DFT results

r²SCAN run on amorphous InGaZnO4, O atom (bonded to 2 In, 1 Ga and 1 Zn; 3.85 Å from the defect) at interstitial H (charge +1; as a hydroxyl; nearest metals Zn at 2.3 Å, Zn at 2.4 Å, Zn at 2.5 Å, In at 2.5 Å and In at 2.7 Å) (remark: such values missed their lab check; a learned potential made the glass) finished: ¹⁷O NMR quadrupolar coupling parameter C_Q = -1.64 MHz, ηQ = 0.47